Computed values

At the DFT-r2SCAN level, Cu6AgGa6 in Immm shows a 450 nm reflectance of 71 %, a 550 nm reflectance of 72 %, a 633 nm reflectance of 73 % and a 650 nm reflectance of 74 %.
At the r2SCAN+rVV10 level, Hg4CdSe5 in I-4m2 shows a 450 nm reflectance of 31 %, a 550 nm reflectance of 33 %, a 633 nm reflectance of 29 % and a 650 nm reflectance of 29 %.
At the DFT-r2SCAN level, BiInPt6 in No. 123 shows a 450 nm reflectance of 63 %, a 550 nm reflectance of 59 %, a 633 nm reflectance of 63 % and a 650 nm reflectance of 63 %.
According to DFT-r2SCAN, Ra2YbB6O12 in R-3 has a 450 nm reflectance of 7 %, a 550 nm reflectance of 6 %, a 633 nm reflectance of 6 % and a 650 nm reflectance of 6 %.